Calculated properties

crystal & symmetry & case & method & remark & result \\
\hline
gamma-TaNO & - & (001) slab, film 6.4 angstroms in thickness & r²SCAN & - & electron affinity 3.94 eV \\
Si₂CGe & #156 & (11-20) slab, film 5.2 angstroms in thickness & PET-OMAD-S (machine-learned potential) & - & surface energy 0.73 J/m² \\
zinc-blende CdSe & - & Te_Se defect, substituted fraction x = 1/16 & PBEsol & doubtful & substitution energy 0.44 eV \\
Cu2Sb-type MnAlGe & P4/nmm & (100) surface, 3.8 Å film & PBEsol & - & density of states within about 0.2 eV of the Fermi level 0.854 states/eV per atom; spin polarisation near the Fermi level -31.14 %; largest spin moment on one atom 2.753 μB \\
ordered Sc₀.₅Al₀.₅N & #12 & neutral Al_Sc defect (site 1 of 2), vs. pure elements, 24 atoms/cell & LDA & doubtful: it includes the strain energy of another functional's geometry & formation energy 1.72 eV \\
RuCuAl₄ & #97 & neutral Cu_Ru defect, vs. pure elements, 24 atoms/cell & vdW-DF-cx & doubtful: it includes the strain energy of another functional's geometry & formation energy 1.10 eV \\
Ga5AlN6 & Cm & neutral Ga vacancy (site 4 of 5), 36-atom cell, from the pure elements & PET-OMat-S (machine-learned potential) & - & formation energy 7.16 eV \\
ordered Mg₀.₅Zn₀.₅O & - & (11-20)-oriented film, ~8 Å thick ({110} of the parent cubic lattice) & PBEsol & - & ionization energy 5.53 eV \\